Simulation summary

## FeNiSi4 (space group R-3m)
PET-OMat-S (machine-learned potential) results
frequency of the lowest Γ-point optical mode (negative values denote imaginary frequencies): 93.73 1/cm

## tetragonal ordered Sn₀.₅Si₀.₅O₂ (space group P4̄2₁m), Ti_Sn, 1 in 4
HSE03 results
computed largest Eg near the Fermi energy: 3.342 eV
computed energy gap between occupied and unoccupied states: 3.342 eV